amorphous phase of InGaZnO4 (270 K/ps quench), nearest metal to an H on metal at interstitial H (charge -1) / HSE06 ΔSCF on r²SCAN geometries (remark: not checked against measurements; a learned potential made the glass; some sites include a lasting rearrangement of the glass; most sites probably have a lower form) / 1-sigma scatter of the Ga 2p core-electron binding energy shift (ΔCEBE) across 12 sites where the atom concerned is gallium 0.23 eV / 1-sigma scatter of the In 3d core-electron binding energy shift (ΔCEBE) across 6 sites where the atom concerned is indium 0.34 eV
amorphous indium gallium zinc oxide with an atomic ratio of In:Ga:Zn = 1:3:6, nearest metal to an H on metal at an O vacancy holding one H (charge +1) / LAK ΔSCF on r²SCAN geometries (remark: not checked against measurements; a learned potential made the glass; some sites include a lasting rearrangement of the glass) / 1-sigma scatter of the Ga 2p core-electron binding energy shift (ΔCEBE) across 8 sites where the atom concerned is gallium 0.28 eV
Ga2O3 (amorphous), metal atom (of those within 4 Å) whose 1s level changes most at interstitial H (charge +1) / LAK ΔSCF on r²SCAN geometries (remark: not checked against measurements; a learned potential made the glass; some sites include a lasting rearrangement of the glass) / 1-sigma scatter of the Ga 2p core-electron binding energy shift (ΔCEBE) across 16 sites where the atom concerned is gallium 0.31 eV
amorphous indium gallium zinc oxide with an atomic ratio of In:Ga:Zn = 2:1:1, metal atom (of those within 4 Å) whose 1s level changes most at interstitial H (charge +1) / HSE06 ΔSCF on r²SCAN geometries (remark: not checked against measurements; a learned potential made the glass) / 1-sigma scatter of the Ga 2p core-electron binding energy shift (ΔCEBE) across 4 sites where the atom concerned is gallium 0.22 eV
amorphous In-Ga oxide (In:Ga = 3:1), metal atom (of those within 4 Å) whose 1s level changes most at interstitial H (charge +1) / HSE06 ΔSCF on r²SCAN geometries (remark: not checked against measurements; a learned potential made the glass; some sites aren't minima in HSE06; some sites include a lasting rearrangement of the glass) / 1-sigma scatter of the Ga 2p core-electron binding energy shift (ΔCEBE) across 4 sites where the atom concerned is gallium 0.18 eV
amorphous indium gallium zinc oxide with an atomic ratio of In:Ga:Zn = 1:2:1, metal with a share of the trapped electrons at interstitial H (charge -1; with two electrons trapped on metals) / r²SCAN ΔSCF (remark: not checked against measurements; a learned potential made the glass; some sites may ionize in a larger cell; most sites include a lasting rearrangement of the glass; most sites are probably less stable than at charge +1) / 1-sigma scatter of the Ga 2p core-electron binding energy shift (ΔCEBE) across 8 sites where the atom concerned is gallium 0.34 eV / 1-sigma scatter of the In 3d core-electron binding energy shift (ΔCEBE) across 14 sites where the atom concerned is indium 0.30 eV
amorphous indium gallium zinc oxide with an atomic ratio of In:Ga:Zn = 4:2:3, nearest metal to an H on metal at an O vacancy holding one H (charge -1; with two electrons trapped on metals) / LAK ΔSCF on r²SCAN geometries (remark: not checked against measurements; a learned potential made the glass; some sites may ionize in a larger cell; some sites include a lasting rearrangement of the glass; most sites are probably less stable than at charge +1) / 1-sigma scatter of the Ga 2p core-electron binding energy shift (ΔCEBE) across 5 sites where the atom concerned is gallium 0.12 eV
amorphous indium gallium zinc oxide with an atomic ratio of In:Ga:Zn = 1:3:2, metal atom (of those within 4 Å) whose 1s level changes most at an O vacancy (charge +2) / r²SCAN ΔSCF (remark: not checked against measurements; a learned potential made the glass; some sites include a lasting rearrangement of the glass) / 1-sigma scatter of the Ga 2p core-electron binding energy shift (ΔCEBE) across 7 sites where the atom concerned is gallium 0.14 eV
amorphous InGaO_x (In/Ga = 2/1), metal atom (of those within 4 Å) whose 1s level changes most at an O vacancy (charge +2) / r²SCAN ΔSCF (remark: not checked against measurements; a learned potential made the glass; some sites aren't minima in HSE06; some sites include a lasting rearrangement of the glass) / 1-sigma scatter of the Ga 2p core-electron binding energy shift (ΔCEBE) across 4 sites where the atom concerned is gallium 0.35 eV
amorphous In-Ga-Zn oxide (In:Ga:Zn = 2:3:1), nearest metal to an H on metal at an O vacancy holding one H (charge +1) / LAK ΔSCF on r²SCAN geometries (remark: not checked against measurements; a learned potential made the glass; some sites include a lasting rearrangement of the glass) / 1-sigma scatter of the Ga 2p core-electron binding energy shift (ΔCEBE) across 6 sites where the atom concerned is gallium 0.18 eV
amorphous Ga-Zn oxide (Ga:Zn = 1:2), metal with a share of the trapped electrons at an O vacancy holding one H (charge -1; with two electrons trapped on metals) / HSE06 ΔSCF on r²SCAN geometries (remark: not checked against measurements; a learned potential made the glass; some sites include a lasting rearrangement of the glass; most sites are probably less stable than at charge +1) / 1-sigma scatter of the Ga 2p core-electron binding energy shift (ΔCEBE) across 4 sites where the atom concerned is gallium 0.23 eV
amorphous InGaO_x (In/Ga = 1/1), nearest metal to an H on metal at an O vacancy holding one H (charge -1; with two electrons trapped on metals) / HSE06 ΔSCF on r²SCAN geometries (remark: not checked against measurements; a learned potential made the glass; some sites may ionize in a larger cell; most sites are probably less stable than at charge +1) / 1-sigma scatter of the Ga 2p core-electron binding energy shift (ΔCEBE) across 7 sites where the atom concerned is gallium 0.19 eV
amorphous InGaO_x (In/Ga = 1/5), metal with a share of the trapped electrons at an O vacancy holding one H (charge -1; with two electrons trapped on metals) / r²SCAN ΔSCF (remark: not checked against measurements; a learned potential made the glass; some sites include a lasting rearrangement of the glass; most sites are probably less stable than at charge +1) / 1-sigma scatter of the Ga 2p core-electron binding energy shift (ΔCEBE) across 7 sites where the atom concerned is gallium 0.17 eV
amorphous indium gallium zinc oxide with an atomic ratio of In:Ga:Zn = 2:2:1, metal atom (of those within 4 Å) whose 1s level changes most at interstitial H (charge +1) / HSE06 ΔSCF on r²SCAN geometries (remark: not checked against measurements; a learned potential made the glass; some sites include a lasting rearrangement of the glass) / 1-sigma scatter of the Ga 2p core-electron binding energy shift (ΔCEBE) across 11 sites where the atom concerned is gallium 0.32 eV / 1-sigma scatter of the In 3d core-electron binding energy shift (ΔCEBE) across 11 sites where the atom concerned is indium 0.33 eV / 1-sigma scatter of the Zn 2p core-electron binding energy shift (ΔCEBE) across 10 sites where the atom concerned is zinc 0.31 eV